DFT results

## trigonal CaMg2Bi2 (space group P-3m1), neutral interstitial Bi, 30 atoms per supercell
DFT-HSE06 results
calculated electronic gap between occupied and empty levels: 0.000 eV